Computed values

r2SCAN run on Ba6FeCoC8 (space group P-1) (remark: doubtful: it includes the strain energy of another functional's geometry) finished: ΔE_mix vs. C2/m Ba3CoC4 and C2/m Ba3FeC4 = 0.175 meV atom⁻¹